Simulation summary

monoclinic zirconium dioxide, Tc replacing Zr, charge +1, spin 1, about C1 symmetry, nucleus: Zr with 7 O at 2.04 to 2.28 Å, 3.43 Å from the atom with the most spin
functional: DD-PBE0 on HSE06 geometries
remark: hardly checked against measurements for such a metal; the isotropic part is numerically unsure by about 3 MHz; the isotropic part lacks core polarization
isotropic ⁹¹Zr HFCC: -6.18 MHz

HfZrO4 (Pc), Cr on Hf's site, polar orthorhombic phase, Hf and Zr in alternate (001) planes, charge +1, spin 1/2, about C1 symmetry, nucleus: Zr with 7 O at 2.03 to 2.30 Å, 3.33 Å from the atom with the most spin
functional: PBEsol on HSE06 geometries
remark: hardly checked against measurements for such a metal; may be spin-contaminated; the isotropic part is numerically unsure by about 3 MHz; the isotropic part lacks core polarization
isotropic ⁹¹Zr HFCC: -16.2 MHz